Simulation summary

Pb2NbS2 (space group R3m)
functional: r2SCAN+rVV10
layer exfoliation energy: 53.2 meV/Å²

InSnTe (space group R-3m)
functional: vdW-DF3-opt2
layer exfoliation energy: 18.5 meV/Å²

TeI (space group R-3m)
functional: optB86b-vdW
layer exfoliation energy: 19.7 meV/Å²

CrSeCl (space group Pmma)
functional: r2SCAN+rVV10
layer exfoliation energy: 15.6 meV/Å²